At the PBEsol on HSE06 geometries level, the Mg_Si defect in Si-I (charge 0, spin 1, about C3v symmetry, nucleus: Si with 4 Si at 2.35 to 2.36 Å, 3.69 Å from the atom with the most spin, mean of 6 alike) (remark: the isotropic part lacks core polarization) shows a ²⁹Si Fermi contact term of -5.97 MHz and an axial component b of the ²⁹Si hyperfine tensor (A∥ = a + 2b) of -2.02 MHz.

At the DFT-HSE06 level, Ti_Si-V_Si in 4H-SiC (4H polytype, charge -3, spin 1/2, on the hexagonal site of Si and the quasi-cubic site of Si, about C1 symmetry, nucleus: Si with 4 C at 1.83 to 1.91 Å, 1.83 Å from the atom with the most spin, the higher in isotropic coupling's size of 2 such) (remark: the isotropic part lacks core polarization) shows a ²⁹Si Fermi contact term of 33.4 MHz and an axial component b of the ²⁹Si hyperfine tensor (A∥ = a + 2b) of 0.89 MHz.

At the DD-PBE0 on HSE06 geometries level, V_Si-Li_i in quartz (SiO2) (space group P3221) (charge -2, spin 1/2, about C1 symmetry, nucleus: Si with 4 O at 1.59 to 1.65 Å, 3.59 Å from the atom with the most spin) (remark: HSE06, which gave the structure, may spread the hole too far; the isotropic part lacks core polarization) shows a ²⁹Si Fermi contact term of -0.35 MHz and an axial component b of the ²⁹Si hyperfine tensor (A∥ = a + 2b) of -3.05 MHz.

At the DFT-HSE06 level, Al_Si-C_Si in β-Si3N4 (charge 0, spin 1/2, about C1 symmetry, nucleus: Si with 4 N at 1.71 to 1.75 Å, 3.32 Å from the atom with the most spin) (remark: the isotropic part lacks core polarization) shows a ²⁹Si Fermi contact term of 5.97 MHz and an axial component b of the ²⁹Si hyperfine tensor (A∥ = a + 2b) of -0.64 MHz.